Computed values

- Ti8C5 in R-3m, #166, neutral missing C atom (v_C) (site 3 of 3), cell size N_atoms = 26: DFT (PBEsol) average outward displacement of the defect's nearest neighbors 0.058 angstrom, maximum host-atom displacement 0.068 angstrom
- BiZnK in P4/nmm, #129, neutral Zn-on-Bi antisite defect (Zn_Bi), 24-atom simulation cell, with respect to the elemental phases: DFT (r2SCAN) (remark: doubtful) formation enthalpy 1.49 eV
- FeRuCl6 in P-31m, #162, neutral Fe interstitial (Fe_i), cell size N_atoms = 24: vdW-DF-cx N(E) within ~0.4 eV of EF 0.836 states/eV per atom, spin polarization near the Fermi level -34.96 %, net μ_spin per cell 17.77 μB, highest spin magnetic moment among all atomic sites 3.612 μB
- B1 sodium iodide: DFT (PBE) computed Eg^dir 3.743 eV [experimental value: band gap = 5.9 eV]